Simulation summary

compound; space group; system; theory; remark; highest optical phonon frequency at Γ [cm-1]
C32H22Br2O2; P-1; 2 GPa; rVV10; without LO-TO splitting; 3155
Ti2TaFe; I4/mmm; -; PET-OMat-S (machine-learned potential); without LO-TO splitting; 274
Ag2In4BiSbS4; C222; -; DFT (PBEsol); without LO-TO splitting; 264
Ta4Ni; I4/m; -; PET-OMat-S (machine-learned potential); without LO-TO splitting; 184
CdLi2SiTe4; I-42m; -; PET-OMat-S (machine-learned potential); without LO-TO splitting; 362
NaCdSi; P4/nmm; -; MACE-MPA-0 (machine-learned potential); without LO-TO splitting; 204
Ti4Pd4AgAu3; Imm2; -; PET-OMat-S (machine-learned potential); without LO-TO splitting; 236
Sr2Zn4GeSi3; P-4m2; -; PET-MAD-S 1.6 (machine-learned potential); without LO-TO splitting; 341
ZnSiBiSb; I2_12_12_1; -; MACE-MPA-0 (machine-learned potential); without LO-TO splitting; 299
RbKS5; Cm; -; DFT (r2SCAN); without LO-TO splitting; 493
CaAlBSnO6; R3; -; PET-OMat-S (machine-learned potential); without LO-TO splitting; 1079
In3BSb4; Amm2; -; MACE-MPA-0 (machine-learned potential); without LO-TO splitting; 404